When the (001) surface of BiTh2N2 (I4/mmm) is calculated with r²SCAN (remark: on the Th side of (001), nearest to Th), the barrier to splitting gaseous H2 in r2SCAN is 0.079 eV.

When a chalcopyrite ZnSnAs₂(110) slab is calculated with r²SCAN (remark: on (110), next to As and Sn), the barrier to splitting gaseous H2 in r2SCAN is 0.733 eV, the energy of H2's fragments side by side in r2SCAN is -0.60 eV and the transition-state energy for splitting H2 in r2SCAN is 0.73 eV.

We ran r²SCAN on a La₃Al₄Si₆(0001) slab (P3̄m1) (remark: on the second side of (0001), next to Al and Si) and found that its barrier to splitting gaseous H2 in r2SCAN is 0.691 eV, its transition-state energy for splitting H2 in r2SCAN is 0.69 eV and its energy of H2's fragments side by side in r2SCAN is -0.07 eV.

When a Hg₃TeS₂(010) slab (Cc) is calculated with r²SCAN (remark: on (010), next to Hg and S), the barrier to splitting gaseous H2 in r2SCAN is 1.029 eV, the energy of H2's fragments side by side in r2SCAN is 0.47 eV and the transition-state energy for splitting H2 in r2SCAN is 1.03 eV.

When an Y₃GeS₂(103) slab (Immm) is calculated with r²SCAN (remark: on (103), next to Ge and Y), the barrier to splitting gaseous H2 in r2SCAN is 0.522 eV, the barrier to splitting adsorbed H2 in r2SCAN is 0.74 eV, the transition-state energy for splitting H2 in r2SCAN is 0.52 eV and the energy of H2's fragments side by side in r2SCAN is 0.45 eV.

When a ThCu₄Al₈(101) slab (I4/mmm) is calculated with r²SCAN (remark: on the first side of (101), next to Al and Th), the barrier to splitting gaseous H2 in r2SCAN is 0.244 eV, the barrier to splitting adsorbed H2 in r2SCAN is 0.41 eV, the transition-state energy for splitting H2 in r2SCAN is 0.24 eV and the energy of H2's fragments side by side in r2SCAN is -0.44 eV.

When an YMgAl(101̄0) slab (P6̄2m) is calculated with r²SCAN (remark: on the YMgAl side of (10−10), with the saddle 0.28 eV below the gas), the barrier to splitting gaseous H2 in r2SCAN is 0 eV.

When a luzonite-type In₃GaAs₄(100) slab (P4̄3m) is calculated with r²SCAN (remark: on (100), next to As and In), the barrier to splitting gaseous H2 in r2SCAN is 0.775 eV, the energy of H2's fragments side by side in r2SCAN is 0.00 eV and the transition-state energy for splitting H2 in r2SCAN is 0.77 eV.